First-principles data

[r2SCAN+rVV10//rev-vdW-DF2] W(CH3)6(ads) → W(CH2)(CH3)5(ads) + H(ads) on WSi2(112) (tetragonal, Si termination, Cl precoverage 6.4 nm⁻²), 1.24 nm² cell (remark: the same calculation in rev-vdW-DF2 missed its lab check on clean surfaces' barriers; the layer has a lower arrangement that the search missed; the surface itself rearranges; the layer rearranges into a higher form than its reference, and a lower one may exist; may include a further rebuilding of the surface; only an estimate, as no saddle converged; the clean surface's value is doubtful): transition-state destabilisation relative to the clean surface, both energies referenced to the gas (positive = less stable) = 0.62 eV
[ωB97M-V/SMD//B3LYP-D4] oxidation of the Si–H bond in the silicon cluster model Si(SiH3)3–H by HO2⁻ in aqueous solution, 2 further explicit waters, etchant at 1 mol/L, multistep oxidation (remark: this method missed its lab check; probably too high, as this functional overestimates saddles with a long O-O bond): gas-phase electronic energy component of the Gibbs free energy of activation at 25 °C = -57.7 kJ mol⁻¹, continuum solvation component of the Gibbs free energy barrier at 25 °C = 101.9 kJ mol⁻¹, ΔZPVE term in ΔG‡ (25 °C) = 1.7 kJ mol⁻¹, thermal correction to ΔH‡ at 25 °C (ZPE not included) = -0.3 kJ mol⁻¹, entropy term (-TΔS) of the free energy barrier at 25 °C = 52.9 kJ mol⁻¹